{"formula": "Al3GaAs2P2", "sg": "Pm, no. 6", "case": "[010] axis strained by -4.5%, remaining dimensions unchanged", "xc": "DFT (r2SCAN)", "strain energy [meV atom⁻¹]": 23.04, "uniaxial stress σ (positive in tension) [GPa]": -7.842}
{"formula": "BeCd5S3Te3", "sg": "Cm, no. 8", "xc": "AM05+U", "directional harmonic mean hole mass ⟨1/mh*⟩⁻¹ [m0]": 0.260}